DFT results

formula  symmetry  system  theory  remark  result
Ca4TeSe3  R-3m  -  PBEsol  -  mean electron mass 0.36 m_e
Ca3CuAl3Si2  P-62m  -  PBEsol  without LO-TO splitting  top optical phonon 308 cm-1
ZrTiNi2Ge4  P4mm  at 20 GPa  MACE-MPA-0 (machine-learned potential)  -  lowest optical phonon at the zone centre (negative if imaginary) 107.6 cm⁻¹
BaCaZn2Pb2  P-3m1  -  HSE06  -  elastic constant C33 36.70 GPa; elastic constant C44 28.89 GPa; Poisson's ratio (Hill average) 0.206; longitudinal speed of sound in a polycrystal 3.176 km/s; transverse speed of sound in a polycrystal 1.932 km/s; elastic Debye temperature 207.0 K
SrMgCu  P4/nmm  -  PBEsol  without LO-TO splitting  top optical phonon 251 cm-1
ScBiO3  Cc  (001) plane strained biaxially by +1.5%  PBEsol  without LO-TO splitting  top optical phonon 645 cm-1
Al3BN2P2  P3m1  -  MACE-MPA-0 (machine-learned potential)  without LO-TO splitting  top optical phonon 664 cm-1
ordered AlP0.5As0.5  P3m1  fixed Ga2PAs cell  PBEsol  -  theoretical smallest direct gap 1.864 eV
Mg2Hg5Se2Te5  R3m  -  SevenNet-0 (machine-learned potential)  -  shear modulus (Hill average) 9.80 GPa; Young's modulus (Hill average) 26.98 GPa; elastic constant C11 50.80 GPa; elastic constant C12 29.27 GPa; elastic constant C13 27.39 GPa; elastic constant C33 58.42 GPa
InTi2C  R3m  fixed MgTi2C cell  PBEsol  -  lowest optical phonon at the zone centre (negative if imaginary) 79.41 cm⁻¹
MgPbSe2  P-3m1  -  PBEsol  -  energy of formation -0.84 eV/atom
L12 Pt3Ni  Pm-3m  +2.25% shear strain between [110] and [001]  r2SCAN+rVV10  doubtful: the cells may be in different spin or electronic states, so their differences needn't come from the stated change  energy relative to the unstrained cell 2.721 meV/atom
NaBaAgVSe4  I-4  -  r2SCAN  -  net moment 0.12 μB/atom
Sb3O4I  P4/mmm  -  HSE06  -  mean electron mass 0.22 m_e
Sr2HfZrO6  Pm  -  r2SCAN  without LO-TO splitting  top optical phonon 770 cm-1
BaZr2As2  I4/mmm  -  HSE06  -  density of states within about 0.2 eV of the Fermi level 0.590 states/eV per atom